DFT results

compound & space group & method & result \\
\hline
In7GaAs6Sb2 & Pm & PET-OMat-S (machine-learned potential) & shear modulus (Hill average) 23.70 GPa; Young's modulus (Hill average) 60.57 GPa; Poisson's ratio (Hill average) 0.278; Vickers hardness (empirical estimate) 3.579 GPa \\
Ni2AgCuIn2 & P3m1, trigonal & MACE-MPA-0 (machine-learned potential) & shear modulus (Hill average) 18.58 GPa; Young's modulus (Hill average) 52.81 GPa; elastic constant C11 175.6 GPa; elastic constant C12 94.08 GPa; elastic constant C13 74.57 GPa; elastic constant C33 164.9 GPa \\
Mg12PdIn3 & P4/mmm, tetragonal & PET-OMat-S (machine-learned potential) & shear modulus (Hill average) 17.08 GPa; Young's modulus (Hill average) 45.07 GPa; elastic constant C11 60.42 GPa; elastic constant C12 29.81 GPa; elastic constant C13 35.65 GPa; elastic constant C33 51.82 GPa \\
CdZnSn2As4 & I-4, tetragonal & PET-MAD-S 1.6 (machine-learned potential) & shear modulus (Hill average) 26.99 GPa; Young's modulus (Hill average) 69.70 GPa; elastic constant C11 78.07 GPa; elastic constant C12 43.49 GPa; elastic constant C13 44.68 GPa; elastic constant C33 79.46 GPa \\